r2SCAN + Boltzmann transport run on AlB2 (P6/mmm) (remark: this method missed its lab check) finished: electrical resistivity due to phonon scattering at 673 K, current along a = 13.7 μΩ-cm, phonon-limited electrical resistivity along c at 673 K = 11.1 μΩ-cm, phonon-limited electrical resistivity at 673 K, averaged over directions = 12.7 μΩ-cm